First-principles data

Formula  Method  Mo-H distance to the leaving ligand in the reactant [Å]  Total Wiberg-Mayer bond order to the leaving ligand  Relaxed force constant of the bond that breaks [N/m]  Bader charge on the leaving ligand in the reactant [e]  Electronic dissociation energy to unrelaxed fragments [kJ/mol]
gas-phase reaction Mo(iPrCp)2H2 → Mo(iPrCp)2H + H  PBE0-D3(BJ)  1.675  0.76  213  -0.26  297